Simulation summary

PBE0-D3(BJ) predicts that the gas-phase reaction Al(CH3CH(CH2)CH3)Cl2 → AlHCl2 + CH3C(CH2)CH3 (remark: the same calculation in ωB97M-V missed its lab check on main-group barriers; the saddle lies below the separated products) has a one-step enthalpy of activation, 298 K of 111.4 kJ mol⁻¹ and a one-step entropy of activation (298 K, 1 bar) of -24 J/(mol K).

optB88-vdW on rev-vdW-DF2 geometries predicts that an ordered monolayer of the carboxylic acid C3H6O2 (R-COOH → RCOO* + ½ H2, R = ethyl) on pristine Co(0001) (5.44 × 10¹⁴ molecules/cm², 2 per cell) (remark: not checked against measurements) has a ΔE$_{rxn}$ per molecule (vs uncoated surface + gas, negative if favourable) of -1.26 eV.

r²SCAN gives Lu on Hf's site in HfO2 (Pca21) (in its lowest form at each charge) (remark: not checked against measurements) a P$_{min}$ (q = -1, E$_{F}$ at VBM), lowest principal value of the elastic dipole tensor P$_{ij}$ (P > 0 for expansion) of 4.7 eV, a middle eigenvalue of the elastic dipole tensor, charge state -1, E$_{F}$ at the valence band maximum (positive for lattice expansion) of 7.5 eV and a highest elastic dipole principal value for the defect with charge -1, Fermi level at the top of the valence band (expansion positive) of 9.9 eV.

HSE predicts that the oxygen vacancy complexed with NH in the vicinity of the SiO$_{2}$/InGaZnO$_{4}$ interface (both amorphous, model 2) (0.5 Å into the a-InGaZnO$_{4}$ from interface 2) (remark: one site in one model; the defect moves or rebonds away from this site; a lower structure may be missing; not checked against measurements) has a passivation reaction energy, atom exchange with N$_{2}$ and H$_{2}$ molecules, negative for an exothermic reaction, with the Fermi level at mid-gap of amorphous InGaZnO$_{4}$ of 1.42 eV and an energy of the passivation reaction with NH$_{3}$ that releases H$_{2}$ (negative = exothermic), E$_{F}$ at midgap of amorphous InGaZnO$_{4}$ of 2.53 eV.

r2SCAN+rVV10 with PBEsol's Born charges and ε∞ gives anatase TiO$_{2}$ co-doped with 2 Y on Ti and 2 Cl on O sites per 8 formula units (space group P-1, lowest-energy configuration sampled, fully relaxed at zero pressure, a ≤ b in the parent anatase frame, single domain, strain held fixed, 0 K) (remark: this method missed its lab check; functionals give different forms of the anatase cell) an avg. static dielectric constant κ of 31.8, a static dielectric constant along a of 27.9, a static relative permittivity along the b axis of 47.6 and a static permittivity parallel to the c axis of 19.9.

r²SCAN gives an O atom (bonded to 1 In, 1 Ga and 1 Zn; 3.19 Å from the defect) at an O vacancy (charge 0; the missing O was bonded to 3 In; nearest metals In at 1.3 Å, In at 1.9 Å, In at 2.6 Å, In at 3.6 Å and Zn at 3.8 Å) in amorphous In-Ga-Zn oxide (In:Ga:Zn = 3:1:2) (remark: such values missed their lab check; a learned potential made the glass) a ¹⁷O quadrupolar coupling constant C_Q of 3.91 MHz and a quadrupole asymmetry parameter η of 0.75.

transition-state theory on HSE06-D3(BJ)//r2SCAN+rVV10 predicts that the reaction O-H* + HfCl4 → O-HfCl3* + HCl at a full inhibitor layer of 1,2,4-triazole (bound by triazole + OH* → C2H2N3* + H2O; 3.4 per nm²) on OH-terminated amorphous SiO$_{2}$ (4.1 OH nm⁻²) (A = 1.45 nm², P = 10 Pa) (remark: not checked against measurements; one patch of a glass that a learned potential made; the slab has a lower form; with estimated vibrations) has a log10 of the net turnover frequency in s⁻¹ at 150 °C, neglecting competing reactions of -17.2, a log10 of the net turnover frequency in s⁻¹ at 250 °C, neglecting competing reactions of -11.4 and a log10 of the net turnover frequency in s⁻¹ at 350 °C, neglecting competing reactions of -8.8.

PBEsol + Boltzmann transport with a constant mean free path gives YRhGe (Pnma) (structure optimized with r2SCAN, axes chosen so that c > a > b) (remark: the same calculation in r2SCAN missed its lab check) a 295 K Hall concentration (unsigned, from the mean Hall coefficient) of 12.9 ×10²² cm⁻³ and a μ$_{H}$/λ at 295 K (mean free path λ in nm) of 0.218 cm² V⁻¹ s⁻¹.

HSE06 (partly with r2SCAN force constants) + T-matrix predicts that Ru on Si's site in 4H-SiC (P63mc) (4H polytype, hexagonal (h) Si site, neutral) (remark: not checked against measurements; from a small supercell, whose images affect the defect strongly) has a resonant frequency of phonon–defect scattering of 4.5 THz.

TASK gives interstitial C near the interface of SiO2 on the polar faces of 4H-SiC (6.8 Å into the 4H-SiC from interface 1, the Si face, (0001), of 4H-SiC against SiO2, bonded to 1 C + 2 Si at charge +2, bonded to 1 C + 3 Si at charge -2) (remark: one site in one model; the same calculation in HSE06 missed its lab check) a spacing of the (q/q−1) and (q+1/q) charge transition levels, U_eff = ε(q/q−1) − ε(q+1/q), at q = 0 of 0.78 eV and a spacing of the (q/q−1) and (q+1/q) charge transition levels, U_eff = ε(q/q−1) − ε(q+1/q), at q = -1 of 0.21 eV.

r²SCAN gives an O atom (bonded to 1 In, 1 Ga and 2 Zn; 3.83 Å from the defect) at interstitial H (charge -1; as a hydroxyl; nearest metals In at 2.6 Å, Zn at 2.6 Å, Ga at 3.0 Å, Ga at 3.0 Å and Ga at 3.1 Å) in a-InGaZnO$_{4}$ (low density, 5.24 g/cc) (remark: such values missed their lab check; a learned potential made the glass; metals trap two of the electrons, and in HSE06 such forms are almost never as stable as charge +1) a ¹⁷O quadrupolar coupling constant C_Q of 1.62 MHz and a quadrupole asymmetry parameter η of 0.64.

ωB97X-D3(BJ) gives the product complex of the gas-phase ligand exchange HfI4 + Al(CH3)3 → Hf(CH3)I3 + Al(CH3)2I (singlet) a S − ΣS(free reactants) at 298 K, 1 bar of -158.2 J/(mol K), an iodine–aluminum interatomic distance for the additional bond joining the reactants of 2.64 Å, a Mayer bond index of the additional I–Al bond joining the two reactants of 0.60 and a sum of Hirshfeld atomic charges Σq over the fragment from reactant 1 of 0.11 e.

transition-state theory on PBEsol with r2SCAN+rVV10's prefactor predicts that a single ruthenium adatom on W(110) whose surface layer is a quarter Ni (remark: not checked against measurements; the added element's arrangement is assumed; the prefactor is assumed, and may be tenfold off) has a per-path rate constant for adatom exchange with a surface atom at 25 °C of 1.1e-08 s⁻¹, a per-path rate constant for adatom exchange with a surface atom at 100 °C of 0.00013 s⁻¹, a per-path rate constant for adatom exchange with a surface atom at 250 °C of 6.1 s⁻¹ and a per-path rate constant for adatom exchange with a surface atom at 400 °C of 2300 s⁻¹.

LDA + Kubo-Greenwood on PBEsol geometries gives amorphous OsSi (melt-quenched, atoms at rest) (remark: the same calculation in r2SCAN missed its lab check on glasses; the true value may be far higher, owing to localization; not fully relaxed; a learned potential made the glass) a ρ$_{res}$ of 351 μΩ·cm.

rev-vdW-DF2 predicts that Co solute at the Cu(111)∥BLG coincidence-lattice interface (area per solute 0.66 nm², commensurate at 12:13 surface cells, twist angle of 16.1°, in-plane strains of -1.5% and -1.5% in the graphene) (remark: the same calculation in r2SCAN missed its lab check; an idealized interface, with no sites tried inside the graphene) has a per-solute change in Griffith work of fracture with the solute retained on the graphene surface (Rice-Wang theory, negative if embrittling) of 3.61 eV.

LDA on PBEsol geometries predicts that randomly located silicon vacancy defects (V_Si) in CaSi (Cmcm) (defect-to-lattice-site ratio 6.2:100, corresponding to 12% of the silicon positions) has an electronic density of states at the Fermi energy, N(E$_{F}$) of 0.47 states/(eV atom).

PBEsol on r2SCAN+rVV10 geometries gives wurtzite Al$_{0.67}$Sc$_{0.33}$N(0001) sandwiched between short-circuited Ti-terminated TiB$_{2}$(0001) electrodes (8 cation layers, cation-ordered alloy with the minority species in zigzag chains, AlB$_{2}$-structured TiB$_{2}$ strained into lattice match with the film, sharp-interface monodomain model) (remark: the same calculation in HSE06 missed its lab check; the electrode is strained by up to 6.8%; sensitive to spin) an electron injection barrier at the electrode from which the polarization points away of 0.42 eV, an electron SBH at the interface on the head side of the polarization vector of 1.44 eV, a hole barrier height for polarization directed away from the interface of 2.52 eV and a Φ$_{p}$ (P pointing toward the interface) of 1.50 eV.

HSE06+rVV10 on r2SCAN+rVV10 geometries gives single Mn atom on freestanding pristine monolayer 1T-PtSe$_{2}$ (remark: the same calculation in r2SCAN+rVV10 missed its lab check; may not be converged) a binding energy at the most stable site, relative to the free atom (positive = bound) of 2.08 eV and an E$_{TS}$ (through-sheet penetration, free atom = 0) of -0.31 eV.

rev-vdW-DF2 gives cyclo[CH$_{2}$CH$_{2}$CH$_{2}$CH$_{2}$CH$_{2}$CH$_{2}$] on Si-terminated tetragonal MoSi$_{2}$(112) a C–C bond length in the adsorbate of 1.53 Å.

detailed balance with unit sticking on r2SCAN+rVV10//rev-vdW-DF2 predicts that SiF$_{2}$I$_{2}$ on δ-Ni$_{2}$Si(100), Ni-terminated, in the b < a < c axis setting (remark: the same calculation in rev-vdW-DF2 missed its lab check on binding energies) has a base-10 logarithm of the desorption rate constant in s⁻¹ at 200 °C of 0.5, a base-10 logarithm of the desorption rate constant in s⁻¹ at 300 °C of 3.4 and a base-10 logarithm of the desorption rate constant in s⁻¹ at 400 °C of 5.3.

HSE06 on r2SCAN+rVV10 geometries predicts that Ti-alloyed polar Pca2₁ ZrO$_{2}$ with Ti on 6.25% of cation sites (uniform cation-plane-crossing switching path through Pbcm (oxygen crosses), (001) film, ε$_{biax}$ = -1%, one quasirandom Zr$_{30}$Ti$_{2}$O$_{64}$ cell) (remark: not checked against measurements) has an energy barrier for polarization reversal of 143.8 meV per formula unit.

RPBE on rescaled r2SCAN geometries predicts that an isolated 0.43 nm thick (111) slab of IrAl (Pm-3m) (5 atomic planes thick, aluminum outermost on each side) has an electronic density of states at the Fermi energy, N(E$_{F}$) of 0.808 states/(eV atom).

r2SCAN+rVV10 gives pseudomorphic V/Ir(110) an in-plane misfit strain with respect to fcc (110) of the same atomic volume (positive in tension) of 2.3 %.

r2SCAN-D4//PBE0-D3(BJ) gives the gas-phase reaction InMe2(tBu) → InMe2 + tBu (remark: not checked against measurements) a bond dissociation enthalpy, ΔH_298 of 181.3 kJ mol⁻¹.

CCSD(T)//ωB97X-D3(BJ) predicts that gaseous YF3 (name: yttrium trifluoride) (remark: not checked against measurements) has an ionisation energy (vertical) of 13.80 eV, a VEA of 0.77 eV, an adiabatic electron affinity (AEA) of 1.06 eV and a vertical detachment energy of the anion of 1.31 eV.

r2SCAN+rVV10+SOC predicts that H_ad–Re_Mo complex, free-standing 2H-phase MoS$_{2}$ single layer (remark: such values missed their lab check) has a charge-state transition level (1+/2+) referenced to the VBM of -0.08 eV, a charge-state transition level (1+/2+) under the CBM of 1.81 eV, an ε(+2/+1) vs. vacuum of -6.20 eV, a charge-state transition level (0/1+) referenced to the VBM of 0.48 eV, a charge-state transition level (0/1+) under the CBM of 1.25 eV and an ε(+1/0) vs. vacuum of -5.65 eV.

r2SCAN+rVV10 gives atomic Cl adsorbed on bare anatase TiO2(101) (0.86/nm² coverage) (remark: not checked against measurements) an energy of adsorption, negative when adsorption is favorable of -0.70 eV and an adsorption energy relative to ½ Cl$_{2}$ of 0.60 eV.

r2SCAN+rVV10 with HSE06 band edges gives a cerium atom occupying a boron lattice site (CeB) in hexagonal BN (remark: such peaks were too low in GaN; not checked against measurements) an emission peak energy for radiative electron capture in charge state +1 of 2.43 eV.

RPBE//rev-vdW-DF2 predicts that the reaction Al(C2H5)2(Cp)* → Al(C2H5)(Cp)* + C2H5* on Al-terminated γ-TiAl(110) (remark: no saddle was found on the path) has an E$_{max}$(proposed path) − E(gas-phase reactant) of 0.27 eV.

ωB97X-D3(BJ) predicts that gaseous FSO3H⁻ (doublet, in loosely held pieces, anion of: fluorosulfonic acid) has a sulfur–fluorine distance of 3.616 Å, a distance between the closest pair of sulfur and oxygen atoms of 1.466 Å and a distance between the closest pair of oxygen and hydrogen atoms of 1.547 Å.

r²SCAN predicts that an O atom (bonded to 3 In and 1 Ga; 2.90 Å from the defect) at interstitial H (charge -1; as H on metal; nearest metals In at 1.9 Å, In at 2.0 Å, Zn at 2.5 Å, Ga at 2.7 Å and Zn at 3.1 Å) in a-InGaZnO (In:Ga:Zn = 2:2:1) (remark: not checked against measurements; a learned potential made the glass; usually not the lowest form at this charge; includes a lasting rearrangement of the glass; without the cell's charged background, about 0.2 eV higher per unit of positive charge; with the core hole its sign may differ) has an initial-state contribution to the O 1s binding energy shift from the average over O atoms in the defect-free film of 0.15 eV and an initial-state contribution to the O 1s binding energy shift, referenced to the same atom with no defect present of 0.32 eV.

RPBE//rev-vdW-DF2 predicts that the reaction Hf(NH)I4* → Hf(NH)I3* + I* on Hf/N-terminated HfN(100) (remark: the program warned about an electronic state) has an activation barrier relative to the adsorbed reactant of 0.34 eV.